Q: What does r2SCAN meta-GGA give for Mn4AgAu (P4/mmm, #123)?
A: The maximum local magnetic moment is 4.00 μB, the saturation magnetisation μ_0M_s is 0.00 T, the absolute DOS spin polarization at EF is 0.0 % and the energy by which FM order is favored over the best competing order is -352 meV per magnetic atom.

Task: estimate the r2SCAN+rVV10 result for M-niobium pentoxide.
Answer: calculated density 4.47 g/cc, E_hull (compound itself excluded from the hull) 38 meV/atom and E_coh 6.86 eV atom⁻¹
Experiment gives it a density of 4.4 g/cm³ (M, X-ray density). Experiment gives Nb2O5 (phase not stated) a cohesive energy of 6.79 eV per atom.

Q: What does HSE06 hybrid DFT give for CsTaF6 (cesium hexafluorotantalate) (R-3, #148)?
A: The magnetic moment is 0.00 μB per atom.

Q: What does GGA-PBE give for Gd2O2Se (gadolinium oxyselenide) (P-3m1, #164)?
A: The modulus of rigidity is 56 GPa and the elastic modulus (E) is 143 GPa.

Task: estimate the GGA-PBE result for HoPdSb (F-43m) (remark: 4f moments left out).
Answer: magnetic moment 0.00 μB per atom

Q: What does r2SCAN+U give for Fe3O4 (iron(II,III) oxide) (I41/amd, #141)?
A: The calculated density is 5.02 g/cc and the E_hull (compound itself excluded from the hull) is 16 meV/atom.
Experimentally, Fe3O4 (magnetite, Fd-3m) has a density of 5.17 g/cm³ (specific gravity).

Q: What does HSE06 hybrid DFT give for Nb2SeI6 (C2/c, #15)?
A: The calculated band gap is 1.35 eV.

Q: What does r2SCAN+rVV10 give for CoS (cobalt(II) sulfide) (P-3m1, #164)?
A: The magnetic moment is 0.00 μB per atom.